DFT results

We ran DFT (PBEsol) on the band of the O-H stretch of hydrogen-bonded OH bonded to Si (one mode per cell) at the reacting site before the step O-MoCl4* + SiH4 → O-MoHCl3* + SiH3Cl (earlier: MoCl5 binds at O-H and loses Cl as HCl) on α-cristobalite SiO2(101) with 4.9 single silanols per nm² (1.6 nm² cell) (remark: such values missed their lab check in r2SCAN+rVV10) and found that its harmonic wavenumber is 3428 1/cm.